formula & space group & functional & DOS within ~0.4 eV of EF [states/eV per atom] & ΔE_mix vs. Immm Cu4Zn3 and Immm Cu4Li3 [meV per atom] \\
\hline
Cu8LiZn5 & C2/m & r²SCAN & 0.258 & -20.06 \\